DFT results

formula	space group	system	functional	remark	result	lab value
triclinic Cd3 Ge1 Li2 S2 Se1 Te3	P1, no. 1	-	G0W0 with spin-orbit coupling	-	calculated energy band gap 2.11 eV	-
rhombohedral Ag1 N4 O2 Pa3	R3̄m, no. 166	-	r2SCAN meta-GGA	-	volume per atom 14.9 Å3/atom	-
tetragonal Cu2 Hg1 Se4 Si1	I4̄2m, no. 121	-	r2SCAN meta-GGA	-	bulk modulus 67 GPa	-
triclinic ordered CsSn₂.₅Si₁.₅B₈N₈F₁₂	P1, no. 1	-	HSE06 hybrid DFT	-	heat of formation -2.10 eV atom⁻¹	-
NaLiCaMgP2	P3m1	-	TASK	-	calculated TASK lowest direct band gap minus fundamental band gap 1.12 eV	-
Mg2Os4Si5	Ibam	-	r2SCAN meta-GGA	-	Fermi velocity (RMS average) 1.43 10⁵ m/s; plasma frequency ω_p along a 0.38 eV; unscreened plasma frequency along b 0.61 eV; plasma energy along the c direction 0.63 eV	-
ZnTaO3	P-1	(10-1) surface	r2SCAN meta-GGA	-	specific surface energy 0.62 J/m^2	-
tetragonal Bi1 Ti1 W8	P4/nmm, no. 129	-	r2SCAN, with independent particles	-	thin-film extinction coefficient (k) at λ = 365 nm 3.02; n (film, λ = 365 nm) 3.19	-
orthorhombic Ga2 Se5	Pnn2, no. 34	-	r2SCAN+rVV10	-	heat of formation -0.48 eV atom⁻¹	-
hexagonal Ag3 Sr6 Te14 Tl1	P6₃/mcm, no. 193	(101̄1) face	r2SCAN+rVV10	perhaps lowered by a distortion	specific surface energy 0.52 J/m^2	-
tetragonal Cu1 In1 Te2	I4̄2d, no. 122	(1 1 0) face	r2SCAN+rVV10	-	specific surface energy 0.47 J/m^2	-
rhombohedral K1 La1 Sn3 Te5	R3m, no. 160	temperature: 300	r2SCAN+rVV10	-	κ_ph ∥ c (300 K, BTE, r2SCAN) 0.73 W m⁻¹ K⁻¹	-
tetragonal ordered Mg₀.₅Zn₀.₅GeP₂	I4̄, no. 82	-	r2SCAN+rVV10	-	volume per atom 20.8 Å3/atom	-
orthorhombic B1 C11 Li2	Pmm2, no. 25	-	r2SCAN meta-GGA	-	bulk modulus 151 GPa	-
stannite Cu₂CdGeTe₄	-	-	HSE06 hybrid DFT	-	calculated direct band gap 0.74 eV; bandgap calculated with spin–orbit coupling (SOC) 0.46 eV	-
orthorhombic Cd1 I6 Zn2	Fdd2, no. 43	(1 0 0) face	r2SCAN+rVV10	perhaps lowered by a distortion	specific surface energy 0.25 J/m^2	-
SrLu3AlSiO9	P21/c	-	r2SCAN meta-GGA	-	volume per atom 13.2 Å3/atom	-
hexagonal Ge1 Pt1 Zr1	P6₃mc, no. 186	temperature: 300	r2SCAN meta-GGA	-	max. principal κ_L (300 K, BTE, r2SCAN) 7.76 W m⁻¹ K⁻¹; average lattice thermal conductivity κ_L at 300 K without isotope scattering (Boltzmann transport equation, r2SCAN) 6.94 W m⁻¹ K⁻¹; τ_4ph⁻¹/τ_tot⁻¹ for heat-carrying modes (r2SCAN-BTE, T = 300 K) 4.0 %; MFP below which phonons contribute 50% of κ_lat at 300 K (r²SCAN, BTE) 53.3 nm; lattice thermal conductivity along the a axis at 300 K from the Boltzmann transport equation with r2SCAN 7.76 W m⁻¹ K⁻¹; lattice contribution to the thermal conductivity along b at 300 K (Boltzmann transport, r2SCAN meta-GGA) 7.76 W m⁻¹ K⁻¹	-
orthorhombic Li2 P2 Si1	Fdd2, no. 43	carriers: both	HSE06 hybrid DFT	-	smallest principal electron effective mass (HSE06) 0.29 mₑ; effective mass m* of electrons along the axis of largest mass from the HSE06 hybrid functional 0.62 mₑ; assured m*_DOS,e (HSE06) 0.42 mₑ; N_v*K* (electrons, HSE06) 1; assured n-type complexity factor calculated with the HSE06 hybrid functional 1; smallest HSE06-calculated vertical energy difference between the electron band and the next band near the CB edge 0.18 eV	-
Tl2Mg3Te4	Pnma	-	r2SCAN+rVV10	-	heat of formation -0.71 eV atom⁻¹	-
tetragonal Be7 Cd2 Te10 Zn1	P4̄m2, no. 115	-	r2SCAN+rVV10	-	heat of formation -0.44 eV atom⁻¹	-
Mg4Si3As6Te	R3	-	DD-RSH-CAM with spin-orbit coupling	-	calculated energy band gap 2.34 eV	-
tetragonal Be3 Se4 Zn1	I4̄2m, no. 121	-	G0W0@r2SCAN	-	calculated E_g,dir − E_g (G0W0, no excitonic effects) 0.00 eV	-
rhombohedral Al1 Cr6 O24 Rh3	R3, no. 146	-	r2SCAN+U	-	calculated Kane energy at the minimum direct band gap 0.05 eV; calculated absorption onset relative to the band gap 0.06 eV; refractive-index anisotropy at 589 nm 0.610; refractive index n (λ = 589 nm) 3.14	-
tetragonal Be1 Te2 Zn1	P4̄m2, no. 115	temperature: 300	Boltzmann equation in PET-MAD, on a structure that the potential relaxed and DFT didn't	-	κ_C/(κ_P + κ_C) at 300 K (phonon BTE, ML potential) 0.00 %; four-phonon scattering fraction for heat-carrying phonons at 300 K (BTE, MLIP) 12.0 %; phonon mean free path at which the normalized cumulative κ_L reaches 0.5 (BTE with an MLFF, T = 300 K) 159.2 nm; BTE-calculated a-axis lattice thermal conductivity κ_L at T = 300 K using a machine learning potential (MLP) 23.62 W m⁻¹ K⁻¹; bb component of the lattice thermal conductivity tensor at 300 K (BTE with MLIP force constants) 23.62 W m⁻¹ K⁻¹; c-axis lattice thermal conductivity at 300 K from the Boltzmann transport equation with a machine-learned potential 20.88 W m⁻¹ K⁻¹	-
monoclinic B2 O5 Si1	C2, no. 5	-	HSE06 hybrid DFT	-	volume per atom 9.7 Å3/atom	-
cubic In1 Li1 Mg6 O8	Fm3̄m, no. 225	-	r2SCANh	-	net magnetization 0.00 μ_B/atom	-
tetragonal Au2 Ba1 O2	I4₁/amd, no. 141	-	TASK	-	calculated energy band gap 2.91 eV	-
cubic Ni1 Y2 Zn1	Fm3̄m, no. 225	(3 1 1) face, without spin polarization	r2SCAN meta-GGA	-	specific surface energy 1.19 J/m^2	-
orthorhombic O8 Sr2 Ti3	Cmm2, no. 35	-	r2SCAN meta-GGA	-	high-frequency relative permittivity 5.27; lowest optical phonon frequency at Γ 68 cm⁻¹; highest optical phonon frequency for q → 0 including the nonanalytic term 852 cm⁻¹; lowest IR-active phonon frequency 68 cm⁻¹; Δn(0) 10	-
orthorhombic CrB	-	-	r2SCAN meta-GGA	-	calculated energy band gap 0.00 eV	band gap 0 eV (orthorhombic, Bf type, metallic, no gap)
BaPd2O4	I41/a	-	Meep, on r2SCAN	-	extinction ratio of the wire grid at 248 nm 12.0 dB; wire-grid transmission for the passed polarisation at 248 nm 49 %	-